First-principles data

formula & space group & method & electronic DOS in a window of about ±0.2 eV centered on the Fermi energy [states/eV per atom] \\
\hline
diplatinum silicide & No. 194 & revTPSS & 0.366 \\
NbMo8 & No. 139 & vdW-DF2 & 0.585 \\